Computed values

Q: What does DFT (r2SCAN) give for the (101) facet of B₄Ta₃ [Immm]?
A: The E_vac − EF is 4.3 eV.

Q: What does DFT-PBEsol give for the (110) facet of MoRu₂Ti [Fm-3m]?
A: The E_vac − EF is 4.6 eV.

Task: estimate the DFT (r2SCAN) result for the (112) facet of B₅NbSc₂ [Pmma].
Answer: E_vac − EF 3.8 eV

Q: What does DFT-PBEsol give for the (02-21) surface of TiTaRe2 [R-3m]?
A: The E_vac − EF is 4.1 eV.

Q: What does DFT (r2SCAN) give for the (11-26) surface of Fe8Sn [R-3]?
A: The E_vac − EF is 4.1 eV.

Q: What does r2SCAN+rVV10 give for the (110) facet of Au₂BaBi₂ [I4/mmm]?
A: The E_vac − EF is 3.8 eV.

Task: estimate the DFT (r2SCAN) result for the (10-10) surface of SrHfS2 [P63/mmc].
Answer: E_vac − EF 3.1 eV

Q: What does r2SCAN+D3 give for the (1-12) surface of Sr2HgTaO6 [P-1]?
A: The E_vac − EF is 6.0 eV.